DFT results

unpassivated Si(100) with a p(2×2) asymmetric-dimer structure compared to a-HfO$_2$ with 6.7 OH sites per square nanometer, initial uptake of PCl3 with no inhibitor, partial pressure of the precursor: 10 Pa / transition-state theory on optB88-vdW//r2SCAN+rVV10 (no better than guessing on published processes) (remark: r2SCAN+rVV10 missed its lab check on sticking probabilities; first steps on ideal surfaces, not a film's selectivity; one patch of a glass that a learned potential made; the limits are for a further step that takes 1 s or no time; this approach missed its lab check on selectivity; uptake on bare Si may be too high) / decadic logarithm of the rate of uptake on adsorbate-free Si normalised to that on HfO$_2$ (lower bound, 400 °C) 2.3 / decadic logarithm of the rate of uptake on adsorbate-free Si normalised to that on HfO$_2$ (lower bound, 500 °C) 2.7 / upper bound of log₁₀ of the uptake rate on bare silicon relative to HfO$_2$ at 400 °C 3.5 / upper bound of log₁₀ of the uptake rate on bare silicon relative to HfO$_2$ at 500 °C 3.7